Computed values

Calculations on Ba2Sn8Sb (space group P-1) with r2SCAN meta-GGA yield a resistivity–mean free path product along the worst axis of 39.4 ×10⁻¹⁶ Ω m².

With r2SCAN meta-GGA, we obtain for V3Ru (space group Cmcm) a resistivity–mean free path product along the worst axis of 13.1 ×10⁻¹⁶ Ω m².

With r2SCAN meta-GGA, we obtain for La2Zn2Al3 (space group C2/m) a resistivity–mean free path product along the worst axis of 24.1 ×10⁻¹⁶ Ω m².

Calculations on Yb5Au3 (space group I4/mcm) with r2SCAN meta-GGA yield a resistivity–mean free path product along the worst axis of 30.8 ×10⁻¹⁶ Ω m².

With r2SCAN+rVV10, we obtain for Ba2MgIn2Bi4 (space group C2/m) a resistivity–mean free path product along the worst axis of 207 ×10⁻¹⁶ Ω m².

Calculations on Hf2CrAl3 (space group R-3m) with r2SCAN meta-GGA yield a resistivity–mean free path product along the worst axis of 27.3 ×10⁻¹⁶ Ω m².

With r2SCAN meta-GGA, we obtain for Mg4Au3Ge (space group P4/mmm) a resistivity–mean free path product along the worst axis of 11.8 ×10⁻¹⁶ Ω m².

Calculations on Hf2MnGa6 (space group C2/m) with r2SCAN meta-GGA yield a resistivity–mean free path product along the worst axis of 25.5 ×10⁻¹⁶ Ω m² and a current spin polarization of 1 %.

Calculations on SrCa2Au6 (space group Immm) with r2SCAN meta-GGA yield a resistivity–mean free path product along the worst axis of 24.9 ×10⁻¹⁶ Ω m².

With r2SCAN meta-GGA, we obtain for Y2Ru5AlSi2 (space group P4/mbm) a resistivity–mean free path product along the worst axis of 29.2 ×10⁻¹⁶ Ω m².

With r2SCAN meta-GGA, we obtain for Ta4Ir5 (space group I4/mmm) a resistivity–mean free path product along the worst axis of 21.9 ×10⁻¹⁶ Ω m².

Calculations on RhInGa2 (space group Cmcm) with r2SCAN meta-GGA yield a resistivity–mean free path product along the worst axis of 25.7 ×10⁻¹⁶ Ω m².

With r2SCAN meta-GGA, we obtain for SrCa4Mg (space group Pmma) a resistivity–mean free path product along the worst axis of 33.9 ×10⁻¹⁶ Ω m² and a current spin polarization of 4 %.

With r2SCAN meta-GGA, we obtain for Mn2Co3Ga (space group Cmmm) a resistivity–mean free path product along the worst axis of 265 ×10⁻¹⁶ Ω m².

With r2SCAN meta-GGA, we obtain for Sr5Ir2Ga5 (space group C2/m) a resistivity–mean free path product along the worst axis of 46.7 ×10⁻¹⁶ Ω m².

Calculations on hexagonal Laves phase TaFe2 with r2SCAN meta-GGA yield a resistivity–mean free path product along the worst axis of 15.9 ×10⁻¹⁶ Ω m² and a current spin polarization of 15 %.

With r2SCAN meta-GGA, we obtain for TaCoSi (space group Pnma) a resistivity–mean free path product along the worst axis of 75.7 ×10⁻¹⁶ Ω m².

With r2SCAN meta-GGA, we obtain for Ba3LaCd4 (space group P4/mmm) a resistivity–mean free path product along the worst axis of 47.3 ×10⁻¹⁶ Ω m² and a current spin polarization of -13 %.

With r2SCAN meta-GGA, we obtain for ordered Hf0.5Zr1.5Ir (space group Pmc2_1) a resistivity–mean free path product along the worst axis of 23.9 ×10⁻¹⁶ Ω m².

Calculations on SrCuGaSi2 (space group I-4m2) with r2SCAN meta-GGA yield a resistivity–mean free path product along the worst axis of 35.9 ×10⁻¹⁶ Ω m².

Calculations on CuPd4Se8 (space group R-3m) with r2SCAN meta-GGA yield a resistivity–mean free path product along the worst axis of 37.1 ×10⁻¹⁶ Ω m².

With r2SCAN meta-GGA, we obtain for Ti3Pd2Sn3 (space group P-62m) a resistivity–mean free path product along the worst axis of 34.7 ×10⁻¹⁶ Ω m².

With r2SCAN meta-GGA, we obtain for Mg2Ni2In3 (space group C2/m) a resistivity–mean free path product along the worst axis of 24.0 ×10⁻¹⁶ Ω m².

With r2SCAN meta-GGA, we obtain for Li3Au5 (space group Cmmm) a resistivity–mean free path product along the worst axis of 15.8 ×10⁻¹⁶ Ω m².